DFT results

α-cristobalite SiO2(101) slab bearing 4.9 single silanols (≡Si-OH) per square nanometer of surface, band of the C-C stretch of CH bonded to two C and Hf (mixed with the bend of CH bonded to two C and Hf; 2 modes per cell) at the reacting site after the step O-H* + HfCp(NMe2)3 → O-Hf(C5H5)(NMe2)2* + HNMe2, 1.6 nm² cell; PBEsol (remark: such values missed their lab check in r2SCAN+rVV10; the product may have lower forms); intensity-weighted average harmonic wavenumber 1379 1/cm
uncovered (0001) face of ruthenium, band of the umbrella of CH3 bonded to N (mixed with the antisymmetric deformation of CH3 bonded to N; 7 modes per cell) at the reacting site after the step Ti(NMe2)4 → Ti(NMe2)3* + NMe2*, 1.0 nm² cell; rev-vdW-DF2 (remark: such values missed their lab check in r2SCAN+rVV10; the product may have lower forms); intensity-weighted average harmonic wavenumber 1390 1/cm
clean (-111) facet of m-HfO2, band of the Hf-O stretch of O bonded to three Hf and Mo (mixed with the Mo-O stretch of O bonded to three Hf and Mo; one mode per cell) at the reacting site after the step MoCl5 → MoCl4* + Cl*, 1.3 nm² cell; r2SCAN+rVV10 (remark: such values missed their lab check in r2SCAN+rVV10; the product may have lower forms; less sure, as it couples to atoms that were held); harmonic normal-mode frequency 519 1/cm
wurtzite GaN in P63mc, Be on Ga's site next to Si on Ga's site, charge 0, Cs symmetry, local vibrational mode: the 6th highest of 9, in a phonon gap; r2SCAN (remark: its lab check passed, but had no case like this); mode frequency (harmonic) 473 1/cm
amorphous InGaZnO4 with 6.9 OH per nm², band of the Ga-O stretch of OH bonded to Ga and In (one mode per cell) at the reacting site before the step O-GaMe2* + H2O → O-GaMe(OH)* + CH4 (earlier: GaMe3 binds at O-H and loses Me as CH4), 1.2 nm² cell; PBEsol (remark: such values missed their lab check in r2SCAN+rVV10; one small patch, and a learned potential made the glass; noisy force constants; less sure, as it couples to atoms that were held); harmonic normal-mode frequency 521 1/cm
amorphous Si3N4 with 4.3 NH2 and 4.3 NH per nm², gain peak (mostly the N-H stretch of weakly hydrogen-bonded NH bonded to two Si) in the infrared difference spectrum (after less before, reacting groups only, field normal to the surface, 20 cm-1 line width) of the step N-H* + Hf(NMe2)4 → N-Hf(NMe2)3* + HNMe2, 1.2 nm² cell; r2SCAN+rVV10 (remark: such values missed their lab check in r2SCAN+rVV10; one small patch, and a learned potential made the glass; the product may have lower forms); harmonic normal-mode frequency 3591 1/cm
2×1-reconstructed (100) face of silicon with one hydrogen atom chemisorbed on every dimer atom, band of the rock of CH3 bonded to N (mixed with the antisymmetric N-C stretch of CH3 bonded to N; the 3rd highest in wavenumber of 3 such; 2 modes per cell) at the reacting site after the step Si-H* + Mo(NtBu)2(NMe2)2 → Si-Mo(NtBu)2(NMe2)* + HNMe2, 1.2 nm² cell; PBEsol (remark: the product may have lower forms); intensity-weighted average harmonic wavenumber 1025 1/cm
uncovered (111) face of iridium, band of the Ir-H stretch of IrH bonded to 9 Ir and Si (one mode per cell) at the reacting site after the step SiH2Cl* → SiH2* + Cl* (earlier: SiH2Cl2 dissociates at its bond to Cl), 1.0 nm² cell; PBEsol (remark: such values missed their lab check in r2SCAN+rVV10; one H had left the Si atom beforehand, which the equation doesn't show; the product may have lower forms); harmonic normal-mode frequency 2126 1/cm
hydroxylated α-Al2O3(0001) surface with 15.3 bridging OH groups per nm², band of the bend of OH bonded to two Al (mixed with the Si-O stretch of O bonded to two Al and Si; the 2nd highest in wavenumber of 3 such; one mode per cell) at the reacting site before the step O-SiMe3* + Al2Me6 → O-Al2Me5* + SiMe4 (earlier: SiMe3(NMe2) binds at O-H and loses NMe2 as HNMe2), 1.4 nm² cell; r2SCAN+rVV10 (remark: such values missed their lab check in r2SCAN+rVV10); harmonic normal-mode frequency 905 1/cm